## zinc-blende CdS (F-43m), +1.5% shear strain between [110] and [001]
r²SCAN results
computed band gap E_g: 1.50 eV
experiment: unstrained CdS (zincblende, F-43m): band gap = 2.4 eV (300 K, direct)

## TiAlTa2C4 (P2/m)
r²SCAN results
electrical resistivity at 300 K: 18.0 μΩ cm